Crystal, Symmetry, Theory, Result
C12H12CrO6, No. 146, r2SCAN+rVV10, "electrons per atom (filled shells, Cr 3d) 5.2; band centre from the valence band top (filled shells, Cr 3d) -1.22 eV; electrons per atom (filled shells, H 1s) 0.6; band centre from the valence band top (filled shells, H 1s) -6.14 eV; electrons per atom (filled shells, C 2p) 2.5; band centre from the valence band top (filled shells, C 2p) -5.64 eV"
C13H10INO4, No. 2, r2SCAN+rVV10, "electrons per atom (filled shells, C 2p) 2.6; band centre from the valence band top (filled shells, C 2p) -5.26 eV; electrons per atom (filled shells, H 1s) 0.7; band centre from the valence band top (filled shells, H 1s) -5.54 eV; electrons per atom (filled shells, O 2p) 4.5; band centre from the valence band top (filled shells, O 2p) -4.62 eV"
RuAsPo, P21/c, r2SCAN, "electrons per atom (filled shells, Po 6p) 3.9; band centre from the valence band top (filled shells, Po 6p) -3.16 eV"
NaOsAsO6, No. 5, r2SCAN, "electrons per atom (filled shells, Os 5d) 5.0; band centre from the valence band top (filled shells, Os 5d) -5.09 eV; electrons per atom (filled shells, As 4s) 0.7; band centre from the valence band top (filled shells, As 4s) -9.81 eV; electrons per atom (filled shells, As 4p) 1.1; band centre from the valence band top (filled shells, As 4p) -6.35 eV"
C6H8CdN6O6, No. 14, r2SCAN+rVV10, "electrons per atom (filled shells, Cd 4d) 10; band centre from the valence band top (filled shells, Cd 4d) -5.60 eV; electrons per atom (filled shells, C 2p) 2.2; band centre from the valence band top (filled shells, C 2p) -5.28 eV; electrons per atom (filled shells, O 2p) 4.9; band centre from the valence band top (filled shells, O 2p) -2.87 eV"
La2MgAu4Al3, No. 115, r2SCAN, "electrons per atom (filled shells, La 5d) 2.2; band centre from the Fermi level (filled shells, La 5d) -2.19 eV; electrons per atom (filled shells, La 4f) 0.1; band centre from the Fermi level (filled shells, La 4f) -1.88 eV; electrons per atom (filled shells, Au 5d) 9.6; band centre from the Fermi level (filled shells, Au 5d) -5.23 eV"
SrBi2TiO6, No. 146, r2SCAN, "electrons per atom (filled shells, Bi 6s) 1.7; band centre from the valence band top (filled shells, Bi 6s) -8.43 eV; electrons per atom (filled shells, Bi 6p) 1.4; band centre from the valence band top (filled shells, Bi 6p) -3.68 eV; electrons per atom (filled shells, Ti 3d) 2.0; band centre from the valence band top (filled shells, Ti 3d) -3.04 eV"
HoYO2Te, No. 11, r2SCAN, "electrons per atom (filled shells, Ho 5d) 1.4; band centre from the valence band top (filled shells, Ho 5d) -4.06 eV; electrons per atom (filled shells, Y 4d) 1.4; band centre from the valence band top (filled shells, Y 4d) -4.06 eV; electrons per atom (filled shells, O 2p) 4.9; band centre from the valence band top (filled shells, O 2p) -4.16 eV"
Gd3Pt, No. 62, r2SCAN, "electrons per atom (filled shells, Gd 5d) 2.1; band centre from the Fermi level (filled shells, Gd 5d) -1.70 eV; electrons per atom (filled shells, Gd 4f) 7.0; band centre from the Fermi level (filled shells, Gd 4f) -5.66 eV; electrons per atom (filled shells, Pt 5d) 8.9; band centre from the Fermi level (filled shells, Pt 5d) -3.75 eV"
CeAu2Al2, P4/nmm, r2SCAN, "electrons per atom (filled shells, Al 3p) 2.3; band centre from the Fermi level (filled shells, Al 3p) -3.03 eV"
Rb2VTe2S, No. 2, r2SCAN+rVV10, "electrons per atom (filled shells, Rb 4p) 6.0; band centre from the valence band top (filled shells, Rb 4p) -11.08 eV; electrons per atom (filled shells, V 3d) 3.8; band centre from the valence band top (filled shells, V 3d) -1.95 eV; electrons per atom (filled shells, Te 5s) 1.8; band centre from the valence band top (filled shells, Te 5s) -10.06 eV"
CaGdNi2Al4, No. 38, r2SCAN, "electrons per atom (filled shells, Al 3p) 2.4; band centre from the Fermi level (filled shells, Al 3p) -2.79 eV"